With Boltzmann equation in r²SCAN, we obtain for elpasolite K2NaAlF6 a lattice thermal conductivity (κ_xx + κ_yy + κ_zz)/3 at 300 K in r2SCAN of 1.87 W/m·K.

With HSE06, we obtain for CaGa2As2 in R-3m a theoretical energy gap of 0.38 eV.

Calculations on K2SrCu in P-3m1 with r²SCAN yield a volume of 50.3 Å³ per atom.

Calculations on CsGaO2 in P-62c with r²SCAN yield an E_f of -1.99 eV/atom.

With r²SCAN+rVV10, we obtain for defect chalcopyrite HgGa2Te4 in I-4 a min ω_opt(Γ) of 42 cm⁻¹, a highest zone-centre phonon wavenumber with the longitudinal-optical (LO) correction of 225 cm⁻¹ and an inverse effective dielectric constant (1/ε_∞ − 1/ε_0) of 0.0274.

With r²SCAN, we obtain for cubic Li2MgPd in Fm-3m an E_f of -0.29 eV/atom.

Calculations on rhombohedral InBO2 in R-3c with r²SCAN yield a clamped-ion permittivity ε_∞ computed with the r2SCAN functional of 5.12.

Calculations on hexagonal W2Se3S in P-6m2 with r²SCAN+D4 yield a volume of 20.1 Å³ per atom.